Computed values

Within r²SCAN, an O atom (bonded to 4 In and 1 Zn; 3.06 Å from the defect) at interstitial H (charge +1; as a hydroxyl; nearest metals Zn at 2.4 Å, In at 2.6 Å, Zn at 2.7 Å, In at 2.7 Å and In at 2.8 Å) in a-In-Zn-O (cation ratio In:Zn = 5:1) (remark: such values missed their lab check; a learned potential made the glass) is found to have a ¹⁷O quadrupole coupling constant (C_Q) of -1.97 MHz and an asymmetry ηQ of the quadrupole coupling tensor of 0.08.
An O atom (bonded to 2 In and 1 Ga; 3.02 Å from the defect) at interstitial H (charge -1; as a hydroxyl; nearest metals Zn at 2.4 Å, Zn at 2.4 Å, Ga at 2.8 Å, In at 2.9 Å and Ga at 3.0 Å) in a-InGaZnO (In:Ga:Zn = 2:1:1) was studied in LAK on r2SCAN geometries (remark: such values missed their lab check; a learned potential made the glass; it may ionize in a larger cell; metals trap two of the electrons, and in HSE06 such forms are almost never as stable as charge +1), where its ¹⁷O quadrupole coupling constant (C_Q) equals 4.96 MHz.
Within r²SCAN, an O atom (bonded to 4 Zn; 3.29 Å from the defect) at an O vacancy (charge 0; the missing O was bonded to 1 In and 3 Zn; nearest metals Zn at 1.5 Å, Zn at 1.5 Å, In at 2.1 Å, Zn at 2.5 Å and Zn at 3.0 Å) in a-In-Zn-O (cation ratio In:Zn = 1:3) (remark: such values missed their lab check; a learned potential made the glass; it may ionize in a larger cell) is found to have a ¹⁷O quadrupole coupling constant (C_Q) of -2.26 MHz and an asymmetry ηQ of the quadrupole coupling tensor of 0.17.
Within HSE06 on r2SCAN geometries, an O atom (bonded to 3 In and 1 Ga at 1.89 to 2.32 Å) in a-In-Ga-O (cation ratio In:Ga = 2:1) (defect-free, quenched sample 3) (remark: such values missed their lab check; a learned potential made the glass) is found to have a ¹⁷O quadrupole coupling constant (C_Q) of 2.63 MHz.
An O atom (bonded to 1 In and 2 Ga; 2.47 Å from the defect) at an O vacancy (charge 0; the missing O was bonded to 2 In and 2 Ga; nearest metals Ga at 1.5 Å, In at 1.8 Å, In at 2.2 Å, Ga at 2.5 Å and Ga at 3.7 Å) in amorphous In-Ga oxide (In:Ga = 1:2) was studied in r²SCAN (remark: such values missed their lab check; a learned potential made the glass), where its ¹⁷O quadrupole coupling constant (C_Q) equals 4.82 MHz and its asymmetry ηQ of the quadrupole coupling tensor equals 0.41.
Within HSE06 on r2SCAN geometries, an O atom (neighbours Zn at 1.94 Å (which has 4 O), Ga at 1.98 Å (5 O), Zn at 2.08 Å (4 O), Ga at 2.15 Å (5 O); 2.52 Å from the defect) at an O vacancy (charge +2; the missing O was bonded to 1 In and 2 Zn; nearest metals Zn at 2.0 Å, In at 2.0 Å, Zn at 2.1 Å, Ga at 3.5 Å and In at 3.7 Å) in a-InGaZnO (In:Ga:Zn = 1:2:1) (remark: such values missed their lab check; a learned potential made the glass; includes a lasting rearrangement of the glass) is found to have a ¹⁷O quadrupole coupling constant (C_Q) of 5.12 MHz and an asymmetry ηQ of the quadrupole coupling tensor of 0.20.
An O atom (bonded to 2 Ga and 1 Zn; 3.63 Å from the defect) at an O vacancy holding one H (charge +1; as H on metal; the missing O was bonded to 2 Ga and 1 Zn; nearest metals Ga at 1.8 Å, Zn at 2.0 Å, Ga at 2.8 Å, Zn at 3.3 Å and Ga at 3.5 Å) in a-InGaZnO (In:Ga:Zn = 1:3:2) was studied in HSE06 on r2SCAN geometries (remark: such values missed their lab check; a learned potential made the glass; includes a lasting rearrangement of the glass), where its ¹⁷O quadrupole coupling constant (C_Q) equals 5.88 MHz.
Within LAK on r2SCAN geometries, an O atom (bonded to 2 In, 1 Ga and 1 Zn; 3.82 Å from the defect) at an O vacancy (charge +2; the missing O was bonded to 1 In, 1 Ga and 1 Zn; nearest metals Zn at 1.8 Å, In at 2.3 Å, Ga at 2.5 Å, Ga at 3.5 Å and In at 4.0 Å) in low-density amorphous InGaZnO4 (5.24 g/cm³) (remark: such values missed their lab check; a learned potential made the glass; includes a lasting rearrangement of the glass; the sign means little, as η is near 1) is found to have a ¹⁷O quadrupole coupling constant (C_Q) of -1.80 MHz.